Compound  Symmetry  System  Method  Remark  Result  measured
Th$_2$N$_2$S  P$\bar{3}$m1  (11$\bar{2}$0) surface plane, thickness t = 15.9 Å  r2SCAN+SOC  doubtful: it includes the strain energy of another functional's geometry  surface energy per unit area 1.33 J/m²  -
Ta4Co7Ag  R-3m  neutral Co vacancy (next to 6 Co), 36-atom cell  r²SCAN  -  electronic density of states near the Fermi level (within about 0.4 eV) 1.017 states/eV per atom; spin polarisation in the vicinity of the Fermi level -1.48 %; largest atomic spin magnetic moment 1.764 μB  -
Rh$_3$Cu$_5$  R$\bar{3}$m  $\mathrm{N_{i}}^{×}$ center, Rh-rich limit, 32-atom supercell  GGA-PBEsol  -  formation energy 0.46 eV  -
CuMoO4-III  P-1  Li substituting for Mo, 1 in 4  GGA-PBEsol  not the ground state  substitution energy E$_{sub}$ 7.23 eV  -
La2Ni2GeSi  P-6m2  -  BLYP  -  electronic density of states near the Fermi level (within about 0.4 eV) 0.904 states/eV per atom  -
BaPtTeO$_6$  P312  (11$\bar{2}$0) surface plane, thickness t = 7.9 Å  GGA-PBEsol  doubtful: the cells may differ in a second way, such as a distortion that only some of them made, so their differences needn't come from the stated change  EA 5.10 eV  -
Ni$_4$AgIn  F$\bar{4}$3m  $\mathrm{Au_{Ag}}$ center, substitution level 1/4  r²SCAN  not the ground state; doubtful  substitution energy E$_{sub}$ -0.20 eV  -
La2AgAl7  P-4m2  Sn substituting for Al (site 2 of 5), 1 in 28  HSE  -  substitution energy E$_{sub}$ 0.59 eV  -
Nb$_2$WSe$_4$S$_2$  Cm  -  rVV10  -  electronic density of states near the Fermi level (within about 0.4 eV) 0.346 states/eV per atom  -
MgCdCu$_3$Si  P6$_3$mc  -  HSE  doubtful: it includes the strain energy of another functional's geometry  formation energy -0.14 eV/atom  -
CoPtNi$_2$Si$_5$  P3m1  (11$\bar{2}$0) surface plane, thickness t = 5.6 Å  HSE  -  calculated band-gap energy 0.00 eV  -
ZrTaSe2Te2  P-3m1  neutral Te interstitial, 24-atom cell, from the pure elements  HSE06+D3(BJ)  doubtful: it includes the strain energy of another functional's geometry  formation energy 1.44 eV  -
V$_4$NiGa  Cmmm  -  SevenNet-0 (machine-learned potential)  -  Voigt–Reuss–Hill shear modulus 37.56 GPa; isotropic Young's modulus in the Voigt–Reuss–Hill (VRH) scheme 105.7 GPa; VRH Poisson's ratio 0.407; longitudinal sound speed in the polycrystalline material 5.909 km/s; transverse acoustic velocity v$_T$ in polycrystalline form 2.338 km/s; Debye temperature from elastic constants 332.3 K  -
Ba3Ag8Ga3  P-1  -  r²SCAN  -  a 4.737 Å; b-axis length 8.899 Å; c 9.133 Å  -
Ta$_3$NbCo$_{12}$  P$\bar{6}$m2  $\mathrm{Co_{Ta}}^{×}$ center (site 2 of 2), 48-atom supercell, elemental reference states  MS-PBEl  doubtful: it includes the strain energy of another functional's geometry  formation energy 1.81 eV  -
cadmoselite (CdSe)  -  $\mathrm{C_{Se}}$ center, substitution level 1/18  r2SCANh  doubtful  calculated largest eigenvalue gap in the neighborhood of the Fermi level 0.816 eV  undoped CdSe (P63mc): band gap 1.8 eV (0 K)